Simulation summary

With mBEEF, we obtain for PtAg3(11-20) surface [R-3m] (8.4 Å thick film) (remark: doubtful: it includes the strain energy of another functional's geometry) a surface energy of 1.04 J/m2.